Computed values

Compound, Space group, Functional, Remark, Net moment [μB/atom], lab value
PbBi2Po4, R-3m, HSE06+D3, -, 0.00, -
Cu2In2Se3S, C2, r2SCAN meta-GGA, -, 0.00, -
Mg2Sc3SbS8, R-3m, HSE06 hybrid DFT, -, 0.00, -
Ba2Ta6Nb9O32, R-3, r2SCAN meta-GGA, the magnetic order is undecided, 0.02, -
Sr2VMoO6, P4/mmm, r2SCAN meta-GGA, -, 0.05, -
GeAs3, R-3m, r2SCAN meta-GGA, -, 0.00, -
Cs4Na2Y2(O2)F10, Fmmm, r2SCAN+rVV10, -, 0.00, -
CuNi4O5, C2/m, r2SCAN+U+rVV10, -, 0.00, -
GeSi3C4, Pmn2_1, r2SCAN meta-GGA, -, 0.00, -
Ni3Si2, Pmmn, r2SCAN meta-GGA, -, 0.00, -
Hf4ReRh2Ir, P4/mmm, r2SCAN meta-GGA, -, 0.00, -
Cu2MnGe, I4/mmm, r2SCAN meta-GGA, -, 0.96, Cu2MnGe (tetragonal): saturation moment per atom 0.71 μB (printed as average moment per Mn atom)
InWO4, Pmn2_1, r2SCAN meta-GGA, -, 0.00, -
Cd4BeS5, I-4, r2SCAN meta-GGA, -, 0.00, -
AcBiO4, Cmc21, HSE06 hybrid DFT, -, 0.00, -
ScHfAu4, C2/m, GGA-PBEsol, -, 0.00, -
ScCo2In, Fm-3m, r2SCAN meta-GGA, -, 0.00, -
Cd2(CN2)F2, P-3m1, HSE06 hybrid DFT, -, 0.00, -
Ag2InGaTe3Se, P1, r2SCAN meta-GGA, -, 0.00, -
KTlZnSiTe4, I222, HSE06 hybrid DFT, -, 0.00, -
CsCuGeTe3, P4cc, HSE06 hybrid DFT, -, 0.00, -
RuAsP, Pmn2_1, r2SCAN meta-GGA, -, 0.00, -
Sc4Ir8Al3Si, Pm-3m, r2SCAN meta-GGA, -, 0.00, -
PrCu2Al3, P6/mmm, r2SCAN meta-GGA, 4f moments left out, 0.00, -
LiGaGe2Si5As2, Cm, r2SCAN+rVV10, -, 0.00, -
NaGeB6, Cmce, r2SCAN meta-GGA, -, 0.00, -
TiMnFeAl, F-43m, r2SCAN meta-GGA, -, 1.02, -
SnV3O8, P1, r2SCAN+U, -, 0.25, -
AlSbTe, Pnma, r2SCAN+rVV10, -, 0.00, -
TiAgIn, F-43m, r2SCAN meta-GGA, -, 0.00, -
Cu3Ge15O26, Cm, r2SCAN meta-GGA, -, 0.00, -
copper ditelluride (CuTe2), P-3m1, r2SCAN+rVV10, -, 0.00, -